| Crystal | Case | Functional | Remark | ¹⁷O quadrupolar coupling constant C_Q [MHz] | Asymmetry parameter of the nuclear quadrupole interaction |
|---|---|---|---|---|---|
| amorphous InGaZnO_x (In/Ga/Zn molar ratio 3/1/1) | O atom (bonded to 2 In, 1 Ga and 1 Zn at 1.97 to 2.27 Å), non-defective cell, melt-quench realization 1 | r²SCAN | such values missed their lab check; a learned potential made the glass | 1.09 | 0.48 |